Simulation summary

crystal	case	functional	remark	shortest bond from adsorbate O to surface Hf [Å]	shortest hydrogen bond (O-H···F, from the adsorbate's H to the acceptor) [Å]	largest change in C-O bond length on adsorption [Å]	largest change in O-H bond length on adsorption [Å]	largest change in C-H bond length on adsorption [Å]
MeOH adsorbed on fluorinated monoclinic HfO2(-111), with 18.3 F per nm²	undissociated, 0.76 molecules/nm²	r2SCAN+rVV10	the surface is metastable, as it has a lower form; a bond of the surface opens	2.24	1.60	0.033	0.022	-0.007